formula, space group, case, theory, remark, result
Ruddlesden-Popper F7K3Zn2, -, +0.8% (100) biaxial strain, r²SCAN+D3(BJ), -, "relative permittivity ε_r (electronic contribution, averaged over directions) 2.158; n_avg (long-wavelength limit, mean over directions) 1.469"
Mg2Se3SiTe, Cm, -, DFT (r2SCAN), -, "relative permittivity ε_r (electronic contribution, averaged over directions) 4.877; n_avg (long-wavelength limit, mean over directions) 2.208"
CInLaN2O2, P3m1, lattice parameters set to LaYCN2O2 values, DFT (LDA), -, "relative permittivity ε_r (electronic contribution, averaged over directions) 4.959; n_avg (long-wavelength limit, mean over directions) 2.227; refractive index difference n_e − n_o 0.372"
Li2Al2SeS3, C2, -, DFT (PBEsol), -, "relative permittivity ε_r (electronic contribution, averaged over directions) 4.593; n_avg (long-wavelength limit, mean over directions) 2.143"
BiTaSe4, I41/a, -, DFT (r2SCAN), doubtful, "relative permittivity ε_r (electronic contribution, averaged over directions) 16.02; n_avg (long-wavelength limit, mean over directions) 4.003"
AsBa2Br2SbSr2, P2/m, -, DFT (PBEsol), doubtful, "relative permittivity ε_r (electronic contribution, averaged over directions) 6.685; n_avg (long-wavelength limit, mean over directions) 2.586"
Rb2ThAu2Te4, C2/m, on the lattice of K2ThAu2Te4, DFT (PBEsol), doubtful, "relative permittivity ε_r (electronic contribution, averaged over directions) 8.465; n_avg (long-wavelength limit, mean over directions) 2.909"
CaS3, Aea2, -, r²SCAN+D3(BJ), doubtful, "relative permittivity ε_r (electronic contribution, averaged over directions) 5.670; n_avg (long-wavelength limit, mean over directions) 2.381"
Br5K2P, C2, -, DFT (r2SCAN), -, "relative permittivity ε_r (electronic contribution, averaged over directions) 2.907; n_avg (long-wavelength limit, mean over directions) 1.705"
HgPbS2, Cm, -, DFT (PBEsol), doubtful, "relative permittivity ε_r (electronic contribution, averaged over directions) 8.903; n_avg (long-wavelength limit, mean over directions) 2.984"
Zn6SnO8, Fm-3m, -, DFT (PBEsol), doubtful, "relative permittivity ε_r (electronic contribution, averaged over directions) 4.970; n_avg (long-wavelength limit, mean over directions) 2.229"
ordered PbCdS1.5Te0.5, R3m, -, DFT (PBEsol), doubtful, "relative permittivity ε_r (electronic contribution, averaged over directions) 8.453; n_avg (long-wavelength limit, mean over directions) 2.907"
ilmenite-type CdO3Sn, -, -, DFT (r2SCAN), -, "relative permittivity ε_r (electronic contribution, averaged over directions) 4.330; n_avg (long-wavelength limit, mean over directions) 2.081"
Cs2TaOBr3Cl2, Fmm2, -, DFT (PBEsol), -, "relative permittivity ε_r (electronic contribution, averaged over directions) 3.214; n_avg (long-wavelength limit, mean over directions) 1.793"
Sr2CdI6, P-31m, -, DFT (LDA), -, "relative permittivity ε_r (electronic contribution, averaged over directions) 4.317; n_avg (long-wavelength limit, mean over directions) 2.078; refractive index difference n_e − n_o -0.090"
ordered K0.5Rb1.5Se0.5Te0.5, R3m, -, DFT (r2SCAN), -, "relative permittivity ε_r (electronic contribution, averaged over directions) 3.164; n_avg (long-wavelength limit, mean over directions) 1.779; refractive index difference n_e − n_o -0.001"